DFT results

Compound & Functional & Remark & Effective work function [eV] \\
\hline
Ta gate electrode on a-ZrO$_2$ & DFT (r2SCAN) & a learned potential made the glass; this method failed a lab check: effective work function on HfO₂ & 3.960 \\